First-principles data

PBE predicts that K2AlBZrO6 (R3m) has a formation energy from the elements of -2.6 eV atom⁻¹.
PBE gives a two-dimensional structure of VSeTe (uniaxially strained by +1% along a shortest lattice vector) a CBM depth below vacuum of 5.0 eV.
TPSS predicts that NbMn2 (P63/mmc) has a density of states N(E) averaged over approximately EF ± 0.4 eV of 1.397 states/eV per atom, a DOS spin polarization near EF of 2.82 % and a largest atomic spin magnetic moment of 0.926 Bohr magnetons.
LDA gives magnesium metastannate (P4mm) (with the lattice vectors of MgGeO3) a calculated Eg (direct) of 1.715 eV.